Simulation summary

LAK on r²SCAN geometries gives an In atom (bonded to 6 O; 3.53 Å from the defect) at an O vacancy holding one H (charge +1; as H on metal; the missing O was bonded to 1 In, 1 Ga and 2 Zn; nearest metals Ga at 1.9 Å, Zn at 2.4 Å, Zn at 2.5 Å, In at 2.8 Å and Ga at 3.3 Å) in amorphous InGaZnO4 (cooled at 270 K/ps) (remark: such values missed their lab check, which had only other elements; a learned potential made the glass) a ¹¹⁵In nuclear quadrupole coupling constant (C_Q) of 180 MHz.
LAK on r²SCAN geometries predicts that an In atom (bonded to 5 O; 2.62 Å from the defect) at interstitial H (charge -1; as a hydroxyl; nearest metals In at 2.6 Å, In at 2.7 Å, Ga at 2.8 Å, In at 2.8 Å and In at 3.0 Å) in amorphous In-Ga mixed oxide with a molar In-to-Ga ratio of 1:1 (remark: such values missed their lab check, which had only other elements; a learned potential made the glass; the structure isn't a minimum in HSE06; metals trap two of the electrons, and in HSE06 such forms are almost never as stable as charge +1; includes a lasting rearrangement of the glass; the sign means little, as η is near 1) has a ¹¹⁵In nuclear quadrupole coupling constant (C_Q) of 293 MHz.
HSE06 on r²SCAN geometries gives an In atom (with a share of the trapped electrons; neighbours O at 2.18, 2.19 and 2.21 Å; nearest metal Zn at 2.62 Å; 5.62 Å from the defect) at interstitial H (charge -1; as a hydroxyl; nearest metals Zn at 2.3 Å, Zn at 2.3 Å, Zn at 2.5 Å, In at 2.6 Å and Ga at 2.7 Å) in amorphous 5:1:6 indium-gallium-zinc oxide (remark: such values missed their lab check, which had only other elements; a learned potential made the glass; it may ionize in a larger cell; metals trap two of the electrons, and in HSE06 such forms are almost never as stable as charge +1; includes a lasting rearrangement of the glass) a ¹¹⁵In nuclear quadrupole coupling constant (C_Q) of 328 MHz and an asymmetry parameter of the nuclear quadrupole interaction of 0.60.
r²SCAN with semicore states gives an In atom (bonded to 4 O at 2.05 to 2.15 Å) in amorphous In-Ga-Zn oxide (In:Ga:Zn = 3:1:2) (defect-free, quenched sample 1) (remark: such values missed their lab check, which had only other elements; a learned potential made the glass; the sign means little, as η is near 1) a ¹¹⁵In nuclear quadrupole coupling constant (C_Q) of 298 MHz.